low-cristobalite SiO2(101) carrying 4.9 single (Q³) SiOH groups per 100 Å², reaction O-Si(OMe)3* + H2O → O-Si(OH)(OMe)2* + MeOH (co-reactant's ligand exchange; following O-H* + Si(OMe)4 → O-Si(OMe)3* + MeOH; the grafted Si is bonded to one O of the surface), 1.63 nm² supercell; HSE06-D3(BJ)//r2SCAN+rVV10 with a ωB97M-V cluster correction (remark: not checked against measurements); reactant E_ad (negative for exothermic adsorption) -0.75 eV; ΔE_rxn (separated reactants → separated products) 0.19 eV; ΔE (separated reactants → adsorbed products, before desorption) -0.43 eV; desorption energy of the gaseous byproduct 0.62 eV